Formula, Symmetry, System, Method, Remark, Result, lab value
Ge2SiN4, Pm, "Al substituting for Ge (site 3 of 4), 1 in 12", PBEsol+D3, "doubtful: the moment doesn't fit the electron count, so bands are partly filled on this k-mesh", cell spin magnetic moment 0.777 μB; largest local spin magnetic moment μ_spin 0.157 μB, -
hcp Sr, -, "(10-10)-oriented surface, 7.2 Å slab", r²SCAN+D4, -, work function 2.55 eV, "Sr (Fm-3m): work function 2.7 eV (approximate value, photoelectric)"
InP, -, -, SevenNet-0 (machine-learned potential), -, isotropic shear modulus μ (Hill approximation) 31.05 GPa; aggregate Young's modulus Y (VRH) 79.12 GPa; elastic constant C11 94.87 GPa; elastic constant C12 40.18 GPa; elastic constant C44 33.79 GPa; ν_H 0.274, "shear modulus 33 GPa, Young's modulus 95 GPa (polycrystal), C11 101.1 GPa (zincblende, 300 K), C12 57.6 GPa (single crystal, 298 K), C44 45.6 GPa (298 K), Poisson's ratio 0.37 (zincblende, single crystal, 300 K, stress and strain within (111) plane, derived from measured elastic constants, ultrasound velocity)"
Al2Li3, -, "(10-11) thin film, roughly 11 Å in thickness, corresponding to a {411} face of the cubic parent", rSCAN, -, "near-Fermi-level density of states (DOS, window half-width ≈ 0.2 eV) 0.284 states/eV per atom", -
S4Se3Sn3TeTi, No. 160, -, DFT-PBEsol, -, density 5.061 g cm⁻³; average nearest-neighbor distance 2.556 Å; cell parameter a 7.610 Å; mean interatomic distance between tellurium and its 4 nearest neighbouring atoms 3.024 Å; mean interatomic distance between selenium and its 4 nearest neighbouring atoms 2.838 Å, -
HfO8Ti2Zr, No. 44, -, DFT (r2SCAN), -, cell volume per atom 11.5 Å³/atom, -
CoNiSi4, No. 123, -, DFT-PBEsol, -, "near-Fermi-level density of states (DOS, window half-width ≈ 0.4 eV) 0.192 states/eV per atom", -
BaO6SrTi2, No. 160, "Sn substituting for Ti (site 1 of 2), substituted fraction x = 1/6", SCAN, -, calculated maximum gap around the Fermi energy 2.477 eV; calculated energy of the lowest unoccupied state relative to the highest occupied state 2.477 eV, "Ba0.5Sr0.5TiO3 (alloy, Pm-3m): optical gap 3.96 eV (film)"
SnGeS2Se2, Pm, -, PBE+D3(BJ), -, cell parameter a 5.863 Å; unit-cell edge length b 3.634 Å; cell parameter along the c axis 6.308 Å; density 5.108 g cm⁻³; average nearest-neighbor distance 2.528 Å; angle between the a and c axes of the conventional cell 90.11 degrees, -
WMoSe4, Pmma, "I substituting for Se (next to 2 Mo and 1 W), 1 in 16", MACE-MPA-0+D3(BJ) (machine-learned potential), -, ΔE_sub 0.78 eV, -
C2GaV, No. 186, -, DFT-PBEsol, -, softest optical mode frequency at q = 0 (negative if unstable) 78.10 cm-1, -
CeCoFeP2, No. 119, -, PET-OMat-S (machine-learned potential), -, ΔE_f -1.01 eV/atom, -
MgO, -, "(110)-oriented surface, 10.4 Å slab", DFT-PBEsol, -, average nearest-neighbor distance 2.051 Å; slab thickness between the outermost nuclei 8.849 Å; shortest interatomic distance d_min 2.007 Å, -
SnBiSbTe4, P21/m, -, DFT (LDA), -, isotropic shear modulus μ (Hill approximation) 26.79 GPa; aggregate Young's modulus Y (VRH) 66.02 GPa; ν_H 0.232, -
CSi3, No. 44, "(110)-oriented surface, 6.5 Å slab", DFT (r2SCAN), -, work function 4.71 eV, -
In2Al2P3Bi, Pm, "neutral Al-on-In antisite (next to 1 Bi and 3 P), 32-atom cell", DFT (LDA), -, calculated energy of the lowest unoccupied state relative to the highest occupied state 0.125 eV, -